Sn-doped 2H-MoSe2 (P63/mmc) with 4.17% of Mo sites substituted (6.7×10²⁰ cm⁻³), non-SOC calculation, bulk layered phase, ordered array of charge-neutral dopants, undoped lattice constants from r2SCAN+rVV10 by TASK on r2SCAN+rVV10 geometries (remark: not checked against measurements) → lowest majority-spin CBM sublevel shift (doped minus undoped) -0.384 eV, spectral weight of the lowest majority-spin level of the split conduction band minimum 9 %, doping-induced shift of the second-lowest sublevel of the split conduction band edge (majority spin) -0.183 eV, spectral weight of the second-lowest level into which the conduction band edge splits, majority spin 12 %, majority-spin doping-induced shift of the third-lowest split conduction band edge level -0.105 eV, spectral weight of the third-lowest CBM-derived level (majority spin) 37 %
α-Ga2O3 (R-3c) with Sb on 1.56% of the Ga sites (6.5×10²⁰ cm⁻³), periodic array of neutral dopants, at the undoped r2SCAN lattice, no spin-orbit coupling by LAK on r2SCAN geometries (remark: not checked against measurements; the conduction band edge is ill-defined) → E(lowest split CBM level, doped) − E_CBM(undoped) -1.238 eV, spectral weight of the lowest level formed by splitting of the conduction band edge Ec 20 %, conduction band edge shift ΔEc on doping (second-lowest split level) 0.222 eV, unfolding weight of the second CBM sublevel in order of increasing energy 79 %
Hf-doped 2H-MoS2 (P63/mmc) with 4.17% of Mo sites substituted (7.7×10²⁰ cm⁻³), non-SOC calculation, bulk layered phase, ordered array of charge-neutral dopants, undoped lattice constants from r2SCAN+rVV10 by TASK on r2SCAN+rVV10 geometries (remark: not checked against measurements; its carriers just fill a band of the ordered array, and might be free in a random alloy) → E(lowest split CBM level, doped) − E_CBM(undoped) -0.032 eV, spectral weight of the lowest level formed by splitting of the conduction band edge Ec 22 %, conduction band edge shift ΔEc on doping (second-lowest split level) 0.041 eV, unfolding weight of the second CBM sublevel in order of increasing energy 55 %, energy shift upon doping of the third-lowest level of the split conduction band minimum 0.102 eV, spectral weight of level 3 (third-lowest in energy) of the split conduction band edge 15 %
In2O3 (Ia-3) with Pb on 3.12% of the In sites (9.5×10²⁰ cm⁻³), periodic array of neutral dopants, site beside 6 O, at the undoped r2SCAN lattice, site symmetry 2, no spin-orbit coupling by HSE06 on r2SCAN geometries (remark: not checked against measurements; another form is close in energy, and other methods may prefer it; its carriers are neither clearly free nor bound; the conduction band edge is ill-defined) → lowest majority-spin CBM sublevel shift (doped minus undoped) -0.558 eV, spectral weight of the lowest majority-spin level of the split conduction band minimum 76 %, doping-induced shift of the second-lowest sublevel of the split conduction band edge (majority spin) 1.058 eV, spectral weight of the second-lowest level into which the conduction band edge splits, majority spin 23 %
MgZnO2 (Pmc21) with W on 6.25% of the Zn sites (1.3×10²¹ cm⁻³), ordered alloy, periodic array of neutral dopants, at the undoped r2SCAN lattice, site symmetry 1, no spin-orbit coupling by TASK on r2SCAN geometries (remark: not checked against measurements; another form is close in energy, and other methods may prefer it; the conduction band edge is ill-defined) → lowest majority-spin CBM sublevel shift (doped minus undoped) -2.016 eV, spectral weight of the lowest majority-spin level of the split conduction band minimum 14 %, doping-induced shift of the second-lowest sublevel of the split conduction band edge (majority spin) -1.881 eV, spectral weight of the second-lowest level into which the conduction band edge splits, majority spin 8 %, majority-spin doping-induced shift of the third-lowest split conduction band edge level 0.453 eV, spectral weight of the third-lowest CBM-derived level (majority spin) 67 %
SrTiO3 in the cubic Pm-3m structure with 3.7% of the Ti atoms replaced by Ge (6.2×10²⁰ cm⁻³), periodic dopants in the neutral charge state, lattice vectors of the r2SCAN-relaxed undoped host, spin-orbit effects omitted by LAK on r2SCAN geometries (remark: not checked against measurements) → E(lowest split CBM level, doped) − E_CBM(undoped) 0.023 eV, spectral weight of the lowest level formed by splitting of the conduction band edge Ec 88 %, conduction band edge shift ΔEc on doping (second-lowest split level) 0.223 eV, unfolding weight of the second CBM sublevel in order of increasing energy 9 %
2H-MoSe2 (P63/mmc) with I on 6.25% of the Se sites (2.0×10²¹ cm⁻³), bulk layered crystal, periodic array of neutral dopants, at the undoped r2SCAN+rVV10 lattice, no spin-orbit coupling by LAK on r2SCAN+rVV10 geometries (remark: not checked against measurements; its carriers are neither clearly free nor bound; the conduction band edge is ill-defined) → lowest majority-spin CBM sublevel shift (doped minus undoped) -0.582 eV, spectral weight of the lowest majority-spin level of the split conduction band minimum 23 %, doping-induced shift of the second-lowest sublevel of the split conduction band edge (majority spin) -0.217 eV, spectral weight of the second-lowest level into which the conduction band edge splits, majority spin 34 %, majority-spin doping-induced shift of the third-lowest split conduction band edge level -0.092 eV, spectral weight of the third-lowest CBM-derived level (majority spin) 19 %
O-doped 2H-MoSe2 (P63/mmc) with 2.08% of Se sites substituted (6.7×10²⁰ cm⁻³), non-SOC calculation, bulk layered phase, ordered array of charge-neutral dopants, undoped lattice constants from r2SCAN+rVV10 by HSE06 on r2SCAN+rVV10 geometries (remark: not checked against measurements) → E(lowest split CBM level, doped) − E_CBM(undoped) 0.014 eV, spectral weight of the lowest level formed by splitting of the conduction band edge Ec 61 %, conduction band edge shift ΔEc on doping (second-lowest split level) 0.087 eV, unfolding weight of the second CBM sublevel in order of increasing energy 36 %
S-doped InSb (F-43m, 9.0×10²⁰ cm⁻³, 6.25% of Sb sites substituted), ordered neutral dopants, r2SCAN+rVV10 lattice parameters of the pristine host, spin-orbit coupling neglected by TASK on r2SCAN geometries (remark: not checked against measurements) → E(lowest split CBM level, doped) − E_CBM(undoped) -0.358 eV, spectral weight of the lowest level formed by splitting of the conduction band edge Ec 91 %, conduction band edge shift ΔEc on doping (second-lowest split level) 1.631 eV, unfolding weight of the second CBM sublevel in order of increasing energy 7 %
2H-phase WS2 (P63/mmc) with 6.25% substitution of F for S (dopant density 2.3×10²¹ cm⁻³), bulk, supercell with neutral dopants, fixed undoped r2SCAN+rVV10 lattice, Wyckoff site symmetry m, spin-orbit coupling omitted by TASK on r2SCAN+rVV10 geometries (remark: not checked against measurements; another form is close in energy, and other methods may prefer it; the conduction band edge is ill-defined) → lowest majority-spin CBM sublevel shift (doped minus undoped) -0.226 eV, spectral weight of the lowest majority-spin level of the split conduction band minimum 21 %, doping-induced shift of the second-lowest sublevel of the split conduction band edge (majority spin) -0.033 eV, spectral weight of the second-lowest level into which the conduction band edge splits, majority spin 16 %, majority-spin doping-induced shift of the third-lowest split conduction band edge level 0.049 eV, spectral weight of the third-lowest CBM-derived level (majority spin) 23 %
InGaZnO4:Pb (R3m, 11.1% substitution on the In site, [Pb] = 1.4×10²¹ cm⁻³), crystalline, Ga and Zn in distinct layers, ordered neutral dopants, lattice constants fixed at pristine r2SCAN values, SOC neglected by HSE06 on r2SCAN geometries (remark: not checked against measurements; the conduction band edge is ill-defined) → lowest majority-spin CBM sublevel shift (doped minus undoped) -1.357 eV, spectral weight of the lowest majority-spin level of the split conduction band minimum 43 %, doping-induced shift of the second-lowest sublevel of the split conduction band edge (majority spin) 0.642 eV, spectral weight of the second-lowest level into which the conduction band edge splits, majority spin 56 %
2H-WS2 (P63/mmc) with Ru on 4.17% of the W sites (7.7×10²⁰ cm⁻³), bulk layered crystal, periodic array of neutral dopants, at the undoped r2SCAN+rVV10 lattice, site symmetry mm2, no spin-orbit coupling by LAK on r2SCAN+rVV10 geometries (remark: not checked against measurements; another form is close in energy, and other methods may prefer it) → E(lowest split CBM level, doped) − E_CBM(undoped) -0.387 eV, spectral weight of the lowest level formed by splitting of the conduction band edge Ec 10 %, conduction band edge shift ΔEc on doping (second-lowest split level) -0.211 eV, unfolding weight of the second CBM sublevel in order of increasing energy 10 %, energy shift upon doping of the third-lowest level of the split conduction band minimum -0.022 eV, spectral weight of level 3 (third-lowest in energy) of the split conduction band edge 36 %
γ-InSe in space group R3m with Ge on 2% of its In sites, N(Ge) = 3.4×10²⁰ cm⁻³, bulk van der Waals crystal, ordered neutral dopants on the site next to 3 Se and 1 In in the layer's upper half along z, lattice fixed at undoped-host r2SCAN+rVV10 values, 3m site, without spin-orbit coupling by TASK on r2SCAN+rVV10 geometries (remark: not checked against measurements; another form is close in energy, and other methods may prefer it; the conduction band edge is ill-defined) → change in energy on doping of the lowest minority-spin level arising from the splitting of the conduction band edge -0.167 eV, spectral weight of the lowest minority-spin CBM-derived level 64 %, doping-induced shift of the second-lowest level of the split conduction band edge (minority spin) 0.223 eV, spectral weight of the 2nd-lowest sublevel of the split CB edge for minority spin 33 %
4H-SiC (P63mc) with Ti on 2.78% of the Si sites (1.3×10²¹ cm⁻³), periodic array of neutral dopants, site beside 4 C (quasi-cubic), at the undoped r2SCAN lattice, site symmetry 3m, no spin-orbit coupling by HSE06 on r2SCAN geometries (remark: not checked against measurements; another form is close in energy, and other methods may prefer it) → E(lowest split CBM level, doped) − E_CBM(undoped) -0.183 eV, spectral weight of the lowest level formed by splitting of the conduction band edge Ec 53 %, conduction band edge shift ΔEc on doping (second-lowest split level) 0.096 eV, unfolding weight of the second CBM sublevel in order of increasing energy 35 %
S-doped SiGe (F-43m, 7.3×10²⁰ cm⁻³, 3.12% of Si sites substituted), ordered alloy, periodic dopants (q = 0, site sym. -43m), undoped r2SCAN cell, w/o SOC by LAK on r2SCAN geometries (remark: not checked against measurements; another form is close in energy, and other methods may prefer it; its carriers are neither clearly free nor bound; the conduction band edge is ill-defined) → E(lowest split CBM level, doped) − E_CBM(undoped) -0.328 eV, spectral weight of the lowest level formed by splitting of the conduction band edge Ec 32 %, conduction band edge shift ΔEc on doping (second-lowest split level) -0.027 eV, unfolding weight of the second CBM sublevel in order of increasing energy 29 %, energy shift upon doping of the third-lowest level of the split conduction band minimum 0.171 eV, spectral weight of level 3 (third-lowest in energy) of the split conduction band edge 37 %
P-4m2 GaAlAs2 with 6.8×10²⁰ C atoms/cm³ occupying 6.25% of the Ga positions, non-SOC calculation, ordered alloy host at its undoped r2SCAN lattice constants, periodic neutral impurity array by LAK on r2SCAN geometries (remark: not checked against measurements; the conduction band edge is ill-defined) → lowest majority-spin CBM sublevel shift (doped minus undoped) -1.091 eV, spectral weight of the lowest majority-spin level of the split conduction band minimum 18 %, doping-induced shift of the second-lowest sublevel of the split conduction band edge (majority spin) -0.095 eV, spectral weight of the second-lowest level into which the conduction band edge splits, majority spin 43 %, majority-spin doping-induced shift of the third-lowest split conduction band edge level 0.100 eV, spectral weight of the third-lowest CBM-derived level (majority spin) 17 %